Simulation summary

N-site Be (Be_N) in zirconium nitride (ZrN) (Fm-3m, cubic) was studied in PBEsol on r2SCAN geometries (remark: not checked against measurements), where its solution energy of Be relative to bulk Be and N2 equals 5.07 eV.
Hf0.5Zr0.5O2 in the tetragonal P42/nmc phase with 3.12% barium and 6.25% tantalum substitution on the cation sublattice (zero pressure, one Zr15Hf14Ta2BaO64 SQS) was studied in r2SCAN+rVV10 (remark: the tetragonal cell is distorted, and is tetragonal only on average), where its effective coordination number (ECN) of Ta equals 5.3, its average length of bonds to Ta equals 1.961 Å, its effective coordination number (ECN) of Hf equals 6.4, its average length of bonds to Hf equals 2.127 Å, its effective coordination number (ECN) of Zr equals 6.4 and its average length of bonds to Zr equals 2.144 Å.
Ti substituting for Hf in a stack of monoclinic HfO2(010) sandwiched between Mo(110) electrodes with 5.6 extra O atoms/nm² (10.5 angstrom from the electrode's outer atomic plane at interface no. 2, inside monoclinic HfO2, bonding partners 7 O, 9.4×10¹³ per square centimetre) was studied in LAK (remark: one site in one model; not checked against measurements), where its defect formation energy with E_F at the electrode Fermi level, relative to bulk hcp Ti and hcp Hf equals 1.62 eV.
Within rev-vdW-DF2 on r2SCAN+rVV10 geometries, the reaction Hf-O + H2 → Hf-H + H-O of one molecule with one Hf-O bond in vitreous HfAl2O5 (one typical site: 2 Å bond, attacked Hf with 7 O neighbors, leaving O with 1 Al and 2 Hf neighbors, angles to the bond 103° and 121°) (remark: barely checked against measurements; a learned potential made the glass; probably about 0.2 eV too low, to judge by coupled cluster on molecules; the search is unsure in glasses with a metal; the attacked bond doesn't fully break) is found to have a ΔE‡ (relative to the separated gas molecule and glass) of 2.32 eV.
the aqueous oxidation of the Si-B bond of SiF3-BH3⁻ (a cluster model of boron-doped silicon) by peracetic acid (microsolvated by 3 additional H2O, c(etchant) = 1 mol/L, oxidation in multiple steps) was studied in PBE0-D3(BJ)/SMD//B3LYP-D4 (remark: this method missed its lab check; the change with temperature is unreliable), where its log10(k_Eyring/s⁻¹) per bond at 80 °C with 1 mol/L etchant equals -4.0.
In diffusion along the Rh(111)/O-terminated α-quartz SiO2(0001) coincidence interface (13:4 heterointerface supercell, azimuthal angle 13.9°, misfit strain of -1.5% and -1.5% accommodated in SiO2) was studied in PBEsol (remark: the same calculation in r2SCAN missed its lab check; an idealized interface; metastable, as the host can rebuild around the defect), where its energy difference between the In interstitial or interstitialcy and the most stable state of In there equals 1.23 eV.
Within vdW-DF2, O2/IrO2(110), clean surface (coverage 0.83 × 10¹⁴ cm⁻², molecular state) (remark: the same calculation in r2SCAN+rVV10 missed its lab check; the thin slab distorts) is found to have an electronic adsorption energy ΔE_ads, exothermic negative of -1.58 eV.
the reaction Rh(cod)(Cp)* → Rh(Cp)* + cod* on Rh(111) precovered with 10.2 H per nm² (1.57 nm² cell, cod: 1,5-cyclooctadiene) was studied in r2SCAN+rVV10//rev-vdW-DF2 (remark: the same calculation in rev-vdW-DF2 missed its lab check on clean surfaces' barriers; DFT didn't follow the whole path; the slab's lower magnetic state isn't used), where its forward activation barrier from the adsorbed reactant equals 1.72 eV.
A primary Te recoil in antimony telluride (Sb2Te3) (tetradymite structure, primary knock-on with 3 Sb bonds, 140 atoms at 0 K, r2SCAN+rVV10 cell, initial momentum along [-1 0.34 0.66 -0.45], 100° from the nearest bonded neighbour, 1.7 Å impact parameter on the Te atom 3.5 Å ahead, recoil energy 17.2 eV, single run) was studied in r2SCAN molecular dynamics, where its recoil atom displacement after 7.4 fs equals 0.38 Å, its recoil atom displacement after 11.86 fs equals 0.60 Å, its recoil atom displacement after 16.37 fs equals 0.83 Å, its recoil atom displacement after 23.24 fs equals 1.16 Å, its recoil atom displacement after 35.16 fs equals 1.72 Å and its recoil atom displacement after 51.6 fs equals 2.38 Å.
Within PBEsol + Landauer transport, B at the Σ5 (310)[001] symmetric tilt grain boundary in bcc W (interstitial, 6.3 solute atoms/nm²) (remark: the same calculation in r2SCAN missed its lab check on pure metals' clean boundaries; the solute changed the boundary's structure; may not be converged) is found to have a ΔRA relative to the clean boundary of 1.02 fΩ m², a specific resistance of 2.04 fΩ m², a mean probability of electron backscattering at the interface of 66.0 % and a G/A (Landauer) of 0.3231 ×10¹⁵ S/m².
Within HSE06 at r2SCAN's lattice, P on N's site next to a vacancy of N in wurtzite GaN (P63mc) (charge -1, Cs symmetry, local vibrational mode: the 3rd highest of 3, in a phonon gap) (remark: its lab check passed, but had no case like this) is found to have an ω_harm of 434 cm^-1.
Within ωB97M-V//r2SCAN+rVV10, the reaction O-H* + O-Ti(OiPr)3* → (O)2Ti(OiPr)2* + iPrOH (later ligand exchange; following O-H* + Ti(OiPr)4 → O-Ti(OiPr)3* + iPrOH; the grafted Ti is bonded to two O and one OH of the surface) on OH-covered a-Ta2O5 with 4.7 OH nm⁻² (surface cell area 1.27 nm²) (remark: r2SCAN+rVV10 missed its lab check on barriers; one patch of a glass that a learned potential made) is found to have a barrier height with respect to the start of the path of 0.27 eV and an energy barrier of the reverse surface reaction, from adsorbed products of 0.25 eV.
A C atom (in C2H5; bonded to 3 H and C; one of 2 alike) of reacted AlEt3 (split into C2H5Al (on Pt) and 2 × C2H5 (on Pt)) on clean Pt(111) surface (surface concentration Γ = 0.94 nm⁻²) was studied in r2SCAN ΔSCF on r2SCAN+rVV10 geometries (remark: its lab check passed, but had no case like this; other products may be lower), where its C 1s BE (vs. E_F, one-point calibration to experiment) equals 283.63 eV.
Within r2SCAN on r2SCAN+rVV10 geometries, a surface Ge atom (bonded to H and 2 Ge, and to N of the adsorbate; level with the adsorbate-free surface's top heavy atom) beside reacted NF3 (split into F2N (on Ge) and F (on Ge)) on H-terminated Ge(100)-(2×1) (one H per dimer atom) (surface concentration Γ = 0.78 nm⁻²) (remark: other products may be lower) is found to have a Bader charge on Ge in the ground state of 0.79 e and a final-state partial charge on Ge from Bader analysis, including the charge of the core hole of 0.61 e.
Within r2SCAN ΔSCF on r2SCAN+rVV10 geometries, a Cl atom (in CH3AlCl; bonded to Al, and to Zr of the surface; accepting an H bond from O) of the adsorbed product of the step O-H* + AlMe2Cl → O-AlMeCl* + CH4 on hydroxylated m-ZrO2(001) at a bridging OH coverage of 7.5 nm⁻² (surface concentration Γ = 0.93 nm⁻²) (remark: not checked against measurements; the product may have lower forms) is found to have a core-level Cl 2p3/2 binding-energy shift relative to Cl bonded to Al in gaseous AlMe2Cl of -1.95 eV, an initial-state part of the Cl 2p3/2 shift (relative to Cl bonded to Al in gaseous AlMe2Cl) of -0.35 eV and a final-state (screening) part of the Cl 2p3/2 shift (relative to Cl bonded to Al in gaseous AlMe2Cl) of -1.60 eV.
One Ar atom in vitreous GeSe (at one cell's bottleneck, in a ring of 7 Ge and 6 Se atoms, centred 2.15 Å from the nearest atom of the undisturbed glass, closest contact Ar to Ge 2.80 Å) was studied in r2SCAN+rVV10 (remark: not checked against measurements; a learned potential made the glass; bonds of the glass change), where its E_TS − E_gas for permeation (TS: highest point of the easiest path through the glass, gas: free-gas reference state) equals 2.48 eV, its E_a for diffusion (highest transition state on the easiest route through the glass vs. the most stable site) equals 2.05 eV and its ΔZPE (permeation barrier) equals 0.02 eV.
Within r2SCAN+rVV10, Mo(CO)6 adsorption on Si(100)-2×1 with a single F on each atom of every dimer (coverage 0.85 × 10¹⁴ cm⁻², molecular state) is found to have an adsorption-induced deformation energy of the surface of 0.01 eV, an adsorbate distortion energy of 0.04 eV, an interaction energy of the deformed adsorbate and surface of -0.68 eV and a nonlocal vdW term of the adsorption energy of -0.42 eV.
the decomposition of adsorbed Si2H6 to adsorbed SiH3SiH2 and adsorbed H on silicon-terminated TaSi2(10-12) with 11.8 preadsorbed silicon atoms per square nanometer (1.53 nm² surface supercell) was studied in optB88-vdW//rev-vdW-DF2 (remark: the same calculation in rev-vdW-DF2 missed its lab check on clean surfaces' barriers), where its forward activation barrier from the adsorbed reactant equals 0.77 eV, its reverse activation barrier from the separately adsorbed products equals 1.93 eV and its TS energy vs. gas-phase reactant equals 0.20 eV.
Within HSE06 on r2SCAN geometries, hexagonal AlN (P63mc) with O substituting for 2.78% of the N atoms (1.3×10²¹ cm⁻³) (periodic neutral impurities, r2SCAN lattice of the undoped host, spin-orbit coupling neglected) (remark: this method missed its lab check) is found to have a computed energy gap change due to doping, between the band edges of host character of -0.341 eV.
A C atom (bonded to F and 2 C, and to Al of the surface) of intact adsorbed hexafluorobutadiene on pristine AlN(10-10) (surface concentration Γ = 1.08 nm⁻²) was studied in r2SCAN ΔSCF on r2SCAN+rVV10 geometries (remark: not checked against measurements; at best metastable, as a reacted form is lower), where its shift in C 1s binding energy relative to the C with 2 C and F neighbours in gaseous C4F6 equals -2.78 eV, its initial-state part of the C 1s shift (relative to C bonded to 2 C and F in gaseous C4F6) equals -1.15 eV and its final-state (screening) part of the C 1s shift (relative to C bonded to 2 C and F in gaseous C4F6) equals -1.63 eV.
Within r2SCAN with semicore states, an O atom (bonded to 1 In and 2 Ga at 1.81 to 2.21 Å) in In-Ga-O in the amorphous phase (In:Ga at. ratio 1:2) (melt-quench model no. 6, without defects) (remark: such values missed their lab check; a learned potential made the glass) is found to have a NQCC C_Q for ¹⁷O of 5.40 MHz.
The reaction O-Sb(OEt)2* + H2O → O-Sb(OH)(OEt)* + EtOH (co-reactant's ligand exchange; following O-H* + Sb(OEt)3 → O-Sb(OEt)2* + EtOH; the grafted Sb is bonded to one O of the surface) on α-cristobalite SiO2(101) surface with a single-silanol density of 4.9 nm⁻² (surface cell area 1.63 nm²) was studied in transition-state theory on HSE06-D3(BJ)//r2SCAN+rVV10 (remark: r2SCAN+rVV10 missed its lab check on barriers; the products lie above the transition state), where its decadic logarithm of the rate per available site in 1/s, from the gas phase over the barrier, at 1 Torr and 100 °C equals -1.6, its decadic logarithm of the rate per available site in 1/s, from the gas phase over the barrier, at 1 Torr and 200 °C equals -0.9, its decadic logarithm of the rate per available site in 1/s, from the gas phase over the barrier, at 1 Torr and 300 °C equals -0.4, its decadic logarithm of the rate per available site in 1/s, from the gas phase over the barrier, at 1 Torr and 400 °C equals -0.1, its log10 k (s⁻¹) for barrier crossing from the adsorbed state, 100 °C equals 0.0 and its log10 k (s⁻¹) for barrier crossing from the adsorbed state, 200 °C equals 2.7.
An O atom (bonded to 3 Ga; 2.85 Å from the defect) at an O vacancy (charge 0; the missing O was bonded to 3 Ga; nearest metals Ga at 1.6 Å, Ga at 1.8 Å, Ga at 2.1 Å, Ga at 3.1 Å and Ga at 3.3 Å) in amorphous Ga2O3 was studied in HSE06 on r2SCAN geometries (remark: such values missed their lab check; a learned potential made the glass), where its NQCC C_Q for ¹⁷O equals 4.56 MHz.
Within r2SCAN, an O atom (bonded to 1 In and 3 Zn; 2.69 Å from the defect) at an O vacancy (charge +2; the missing O was bonded to 3 In and 2 Zn; nearest metals In at 2.3 Å, Zn at 2.5 Å, In at 2.5 Å, Zn at 2.5 Å and In at 2.6 Å) in amorphous InGaZnO_x (In/Ga/Zn molar ratio 4/1/1) (remark: such values missed their lab check; a learned potential made the glass; includes a lasting rearrangement of the glass) is found to have a NQCC C_Q for ¹⁷O of 2.87 MHz and a η_Q of 0.21.